{"formula": "rocksalt CaO with 8 Ca replaced by Zn in a supercell of 16 formula units", "case": "single SQS, zero stress, space group P1", "xc": "PBEsol", "remark": "not checked against measurements", "lowest optical phonon frequency ω(Γ) for the 32-atom cell with no LO-TO correction [cm-1]": 63, "Gamma-point frequency of the top optical branch (32-atom cell, nonanalytic term omitted) [cm-1]": 568}
{"formula": "perovskite SrZrO3 with 1 La for Sr and 1 Na for Sr in 8 formula units", "case": "lowest arrangement found, stress-free, space group Pm", "xc": "PBEsol", "remark": "not checked against measurements", "lowest optical phonon frequency ω(Γ) for the 40-atom cell with no LO-TO correction [cm-1]": 66, "Gamma-point frequency of the top optical branch (40-atom cell, nonanalytic term omitted) [cm-1]": 775}